DFT results

HfO2 (Pca21), Y on Hf's site, charge +1, spin 1, about C1 symmetry, nucleus: Hf with 7 O at 2.05 to 2.21 Å, 4.2 Å from the atom with the most spin by r2SCAN on HSE06 geometries (remark: a lower, rearranged state exists; the defect's images may have set the spin's place; the electron may be partly the host's own) → local spin population from Voronoi analysis -0.017 electrons
4H-SiC (P63mc), Tc on Si's site, 4H polytype, charge 0, spin 1/2, on the quasi-cubic site of Si, about C1 symmetry, nucleus: Tc with 4 C at 1.97 to 2.04 Å, part of the defect and with the most spin by HSE06 hybrid DFT → local spin population from Voronoi analysis 0.828 electrons, local s-channel spin population (PAW-sphere projection) 0.005 electrons, atomic p spin population ρ<sub>p</sub> (PAW sphere) -0.003 electrons, d contribution to the site's PAW-sphere spin magnetisation 0.761 electrons